{"compound": "aqueous cleavage of the Si-O bond of Si(C2H5)(OH)2-OSiH3 (a cluster model of a low-k film or a silane's monolayer) by OH⁻", "system": "3 additional explicit water molecules, 1 M etchant, associative mechanism", "method": "PBE0-D3(BJ)/SMD//B3LYP-D4", "remark": "this method missed its lab check", "Gibbs energy of the reactant complex relative to the separated reactants (25 °C) [kJ/mol]": -15.8, "Gibbs energy of the first transition state relative to the separated reactants (Si-O forms, 25 °C) [kJ/mol]": 57.5, "Gibbs energy of the intermediate relative to the separated reactants (adduct, 25 °C) [kJ/mol]": 41.3, "Gibbs energy of the second transition state relative to the separated reactants (Si-O breaks, 25 °C) [kJ/mol]": 46.3, "Gibbs energy of the product complex relative to the separated reactants (25 °C) [kJ/mol]": -11.7}
{"compound": "beta-Si₃N₄", "space_group": "P6₃/m, #176", "system": "vanadium substitutional on silicon, minimum-energy configuration at every charge state", "method": "r2SCAN", "remark": "the supercell may bias an open shell's anisotropy; not checked against measurements", "slope of the formation energy with tensile biaxial strain in the (001) plane (charge -1, Fermi level at the valence band top) [meV/%]": -165, "slope of the formation energy with tensile strain under uniaxial stress along [100] (charge -1, Fermi level at the valence band top, minimum over orientations) [meV/%]": -96, "slope of the formation energy with tensile strain under uniaxial stress along [100] (charge -1, Fermi level at the valence band top, maximum over orientations) [meV/%]": -15}
{"compound": "an isolated pair of neutral As and Ba atoms", "system": "lowest electronic state found, relative to the separate atoms", "method": "scalar-relativistic LDA", "remark": "not checked against measurements", "interaction energy (0.7 Å apart) [eV]": 877.9, "interaction energy (0.8 Å apart) [eV]": 529.7, "interaction energy (0.9 Å apart) [eV]": 329.9, "interaction energy (1 Å apart) [eV]": 214.4, "interaction energy (1.1 Å apart) [eV]": 143.6, "interaction energy (1.2 Å apart) [eV]": 97.29}
{"compound": "wurtzite Al0.67Sc0.33N with Y on 8.33% of the cation sites", "system": "(0001) film at -1% biaxial strain, one quasi-random Al28Sc16Y4N48 cell, single domain", "method": "r2SCAN+rVV10", "clamped-ion piezoelectric constant e33 [C/m²]": -0.56, "internal-strain part of the piezoelectric constant e33 [C/m²]": 2.84, "clamped-ion elastic constant C33 [GPa]": 357}
{"compound": "CHCHCH adsorbate on Mo(110)", "method": "optB88-vdW//rev-vdW-DF2", "remark": "the same calculation in rev-vdW-DF2 missed its lab check", "formation energy (against CH4(g) and H2(g)) [eV]": 1.84}
{"compound": "gas-phase dissociation Ta(NtBu)(NEtMe)3⁻ → Ta(NEtMe)3⁻ + NtBu", "method": "ωB97M-V//ωB97X-D3(BJ)", "remark": "not checked against measurements; the double hybrid and the other functionals disagree; the ion is at best metastable", "dissociation energy at 0 K [eV]": 5.99}
{"compound": "gaseous GaMe2(NEtMe)⁺", "system": "doublet, cation of: (ethylmethylamido)dimethylgallium", "method": "ωB97X-D3(BJ)", "Ga-C distance (center to ligand) [Å]": 1.933, "Ga-N distance [Å]": 2.026, "C-Ga-C angle [degrees]": 144, "C-Ga-N angle [degrees]": 108}
{"compound": "Mn adatom on free-standing graphene with a hexavacancy (one six-membered ring missing) whose 6 rim atoms are replaced by O", "method": "r2SCAN+rVV10", "remark": "not checked against measurements", "barrier to pass through the sheet from where it lands [eV]": 1.10}
{"compound": "aqueous-phase Si–N bond breaking by H₂SO₄ in silicon nitride modeled by the Si(NH₂)₂(OH)-NHSiH₃ cluster", "system": "associative route in 1 M pre-associated etchant with 3 extra explicit solvent waters", "method": "LC-ωPBE-D3(BJ)/SMD//B3LYP-D4", "remark": "this method missed its lab check; the change with temperature is unreliable; probably overstates the barrier, as another protonated group would leave first; ωB97M-V's Si-N barriers are far below those from measured etch rates", "log10 of the Eyring rate per bond in s⁻¹ (80 °C, 1 mol/L of preassociated etchant)": 7.6, "log10 of the Eyring rate per bond in s⁻¹ (160 °C, 1 mol/L of preassociated etchant)": 8.5}
{"compound": "Al₇BN₈", "space_group": "Cm, #8", "system": "Sn_{Al}, at the 4b lattice site of an ordered alloy, with 4 nitrogen neighbours averaging 1.90 Å from the site, grown to favour this defect most, with tin at a chemical potential of 0 eV and aluminum at -2.23 eV, taking the pure elements as zero", "method": "r2SCAN with HSE06 band edges", "remark": "the host itself is unstable; the chemical potentials are unsure; not checked against measurements", "formation energy with Fermi level at valence band top (charge +1) [eV]": -0.66, "formation energy with Fermi level at valence band top (charge 0) [eV]": 3.21, "formation energy with Fermi level at valence band top (charge -1) [eV]": 7.24, "formation energy with Fermi level in mid gap [eV]": 1.89}
{"compound": "a-In-Ga-Zn-O (In:Ga:Zn = 2:1:1) containing an O_i defect", "system": "at a site where it rests at charge 0 as a peroxide ion, with O bonded to In at 2.19 Å, In at 2.19 Å, and O bonded to Zn at 1.94 Å, Zn at 2.04 Å", "method": "HISS", "remark": "a learned potential made the glass; not checked against measurements, and a related check on crystals missed; one site in one model", "transition level below conduction band (0/-2) [eV]": 1.31, "transition level above valence band (0/-2) [eV]": 1.96}
{"compound": "the aqueous conversion of [Fe(C6H5N3)(H2O)5]³⁺ (octahedral, sextet, ligand bound by 1 ring N, protonated at ring N) to [Fe(C6H5N3)(H2O)6]³⁺ (capped trigonal prismatic, sextet, ligand bound by 1 ring N, protonated at ring N)", "system": "balanced by liquid water; ligand, in any protonation state: benzotriazole", "method": "ωB97M-V/SMD//B3LYP-D4 with no outer waters", "remark": "not checked against measurements", "standard Gibbs energy change at 25 °C [kJ/mol]": 36.0}
{"compound": "Ga₂O₃ in the amorphous phase", "system": "O atom (bonded to 4 Ga; to 3 Ga without the defect; 3.56 Å from the defect) at interstitial H (charge -1; as a hydroxyl; nearest metals Ga at 2.4 Å, Ga at 2.5 Å, Ga at 2.5 Å, Ga at 2.6 Å and Ga at 2.7 Å)", "method": "r2SCAN", "remark": "such values missed their lab check; a learned potential made the glass; metals trap two of the electrons, and in HSE06 such forms are almost never as stable as charge +1; includes a lasting rearrangement of the glass", "quadrupole coupling C_Q of ¹⁷O [MHz]": 2.71, "field-gradient asymmetry η": 0.20}
{"compound": "O in place of one N atom 2.1 Å below the TiN(100) surface", "method": "rev-vdW-DF2", "remark": "this method missed its lab check on pure metals; run without spin, though it may be magnetic", "substitution energy (O taken from gaseous H2O minus H2, N returned to gaseous NH3 minus 3/2 H2) [eV]": 0.33}
{"compound": "tetragonal (P42/nmc) ZrO2 with Ga on 6.25% of the cation sites and F on 3.12% of the anion sites", "system": "stress-free, one quasi-random Zr30Ga2O62F2 cell", "method": "r2SCAN+rVV10", "effective coordination number of Ga": 4.0, "mean bond length of Ga [Å]": 1.887, "effective coordination number of Zr": 6.4, "mean bond length of Zr [Å]": 2.141, "effective coordination number of O": 3.1, "mean bond length of O [Å]": 2.121}
{"compound": "m-HfO₂", "system": "Zr_{Hf}-C_{O}, charge -2, on the O site with 4 Hf at 2.14 to 2.25 Å, atom: C with 1 Zr at 2.10 Å, 3 Hf at 2.10 to 2.16 Å and 3 O at 2.64 to 2.73 Å, part of the defect", "method": "r2SCAN ΔSCF", "remark": "such values missed their lab check; less sure, as charge may have moved towards the hole", "core-level C 1s binding-energy shift (relative to interstitial C at charge +4) [eV]": -12.34, "final-state (screening) part of the C 1s shift (relative to interstitial C at charge +4) [eV]": -1.54}